At the DFT (PBEsol) level, In diffusing along the Σ11 (113)[11̄0] STGB of fcc Rh (remark: the same calculation in r2SCAN missed its lab check) shows a migration barrier of the pair of substitutional In and a vacancy on Rh sites (along [1-10]) of 1.55 eV and a migration barrier of the pair of substitutional In and a vacancy on Rh sites (along [33-2]) of 2.35 eV.